Simulation summary

r2SCAN + Kubo-Greenwood on PBEsol geometries predicts that random substitution of aluminum by argon in aluminium (Al) (space group Fm3̄m, No. 225) (concentration of 5.8 per 100 host sites, no thermal vibrations, isotropic average) (remark: the lattice partly rebuilt itself on relaxing; a cell changed shape, which a film might not allow) has a residual resistivity of 35.9 μΩ cm and a residual resistivity per defect concentration of 6.2 μΩ cm per % of sites. LDA + Kubo-Greenwood on PBEsol geometries gives randomly placed Si vacancies in TiSi (space group Pnma) (6.2 per 100 lattice sites, or 12% of the Si sites, begun with parallel moments, atoms at rest, averaged over directions, two spin channels in parallel) (remark: spin mixing could raise it; may be somewhat high, as the method gives the perfect crystal a resistivity too; the host has few or slow carriers, so it may be off severalfold; relaxed without spin) a residual resistivity of 157 μΩ cm and a residual resistivity per defect concentration of 25 μΩ cm per % of sites.